{"formula": "SiO2-capped Si0.75Ge0.25(001) pseudomorphically strained to silicon", "case": "O atom (bonded to 2 Si at 1.65 to 1.66 Å with an angle of 148°; 3.7 Å from the defect's centre; 0.2 Å into the Si0.75Ge0.25 from the interface) at interstitial H (charge -1; 3.4 Å into the Si0.75Ge0.25 from the interface) in a stack", "xc": "PBEsol ΔSCF on HSE06 geometries", "remark": "atoms' shifts narrowly missed their lab check; one small model of the interface; the alloy is an ordered stand-in; includes this model's interface dipole", "core-level O 1s binding-energy shift (relative to the mean line inside the amorphous SiO2 without the defect) [eV]": -1.50, "initial-state part of the O 1s shift (relative to the mean line inside the amorphous SiO2 without the defect) [eV]": -0.08, "final-state (screening) part of the O 1s shift (relative to the mean line inside the amorphous SiO2 without the defect) [eV]": -1.42}
{"formula": "amorphous indium gallium zinc oxide with an atomic ratio of In:Ga:Zn = 1:3:2", "case": "Ga atom (with a share of the trapped electrons; neighbours O at 1.87, 1.89 and 1.94 Å; nearest metal Ga at 2.48 Å; 1.52 Å from the defect) at an O vacancy holding one H (charge -1; as H on metal; the missing O was bonded to 1 In and 2 Ga; nearest metals Ga at 1.5 Å, Ga at 1.7 Å, In at 2.7 Å, Zn at 3.1 Å and In at 3.5 Å)", "xc": "r2SCAN", "remark": "not checked against measurements; a learned potential made the glass; metals trap two of the electrons, and in HSE06 such forms are almost never as stable as charge +1; without the cell's charged background, about 0.2 eV higher per unit of positive charge; with the core hole its sign may differ", "initial-state Ga 1s binding-energy shift (relative to its element's mean in the defect-free film) [eV]": 0.01, "initial-state Ga 1s binding-energy shift (relative to the same atom without the defect) [eV]": -0.01}